| formula | space group | case | method | remark | result |
|---|---|---|---|---|---|
| MgScCH | P4/mmm, No. 123 | - | SevenNet-l3i5 (machine-learned potential) | - | isotropic shear modulus μ (Hill approximation) 87.43 GPa; VRH Young's modulus 210.9 GPa; second-order elastic constant C$_{11}$ 238.2 GPa; second-order elastic constant C$_{12}$ 96.90 GPa; second-order elastic constant C$_{13}$ 37.79 GPa; second-order elastic constant C$_{33}$ 258.0 GPa |
| TiWNi4 | F-43m | - | PET-OMat-S (machine-learned potential) | - | isotropic shear modulus μ (Hill approximation) 95.72 GPa; VRH Young's modulus 248.9 GPa; second-order elastic constant C$_{11}$ 315.7 GPa; second-order elastic constant C$_{12}$ 153.1 GPa; second-order elastic constant C$_{44}$ 106.7 GPa; VRH Poisson's ratio 0.300 |
| GaTlSeTe | C2, No. 5 | - | MACE-MPA-0 (machine-learned potential) | - | isotropic shear modulus μ (Hill approximation) 8.26 GPa; VRH Young's modulus 20.59 GPa; VRH Poisson's ratio 0.247; longitudinal acoustic velocity (polycrystalline average) 1.988 km/s; polycrystalline transverse sound velocity 1.153 km/s; Debye temperature from elastic constants 119.8 K |
| Sn$_2$GePb | P3m1, No. 156 | - | PET-MAD-S 1.6 (machine-learned potential) | - | isotropic shear modulus μ (Hill approximation) 19.42 GPa; VRH Young's modulus 50.56 GPa; second-order elastic constant C$_{11}$ 69.87 GPa; second-order elastic constant C$_{12}$ 29.83 GPa; second-order elastic constant C$_{13}$ 25.63 GPa; second-order elastic constant C$_{33}$ 80.16 GPa |
| FeCo2Ga | Cmmm | - | SevenNet-0 (machine-learned potential) | - | isotropic shear modulus μ (Hill approximation) 42.15 GPa; VRH Young's modulus 116.8 GPa; VRH Poisson's ratio 0.386; longitudinal acoustic velocity (polycrystalline average) 5.146 km/s; polycrystalline transverse sound velocity 2.217 km/s; Debye temperature from elastic constants 327.7 K |
| Sc$_2$CuInO$_4$ | P-6m2, No. 187 | on the lattice of InCuGa2O4 | DFT (PBE) | doubtful | isotropic shear modulus μ (Hill approximation) 49.76 GPa; VRH Young's modulus 137.6 GPa; VRH Poisson's ratio 0.382 |
| Ga$_5$PAs$_3$Sb | Cm, No. 8 | - | GFN1-xTB (tight binding) | - | isotropic shear modulus μ (Hill approximation) 29.66 GPa; VRH Young's modulus 76.10 GPa; VRH Poisson's ratio 0.283; Vickers hardness predicted by an empirical model 4.478 GPa; longitudinal acoustic velocity (polycrystalline average) 4.471 km/s; polycrystalline transverse sound velocity 2.459 km/s |
| ZrSSe | P3m1, No. 156 | - | PET-OMAD-S+D3(BJ) (machine-learned potential) | - | isotropic shear modulus μ (Hill approximation) 32.19 GPa; VRH Young's modulus 78.60 GPa; second-order elastic constant C$_{11}$ 123.1 GPa; second-order elastic constant C$_{12}$ 27.70 GPa; second-order elastic constant C$_{13}$ 18.10 GPa; second-order elastic constant C$_{33}$ 67.91 GPa |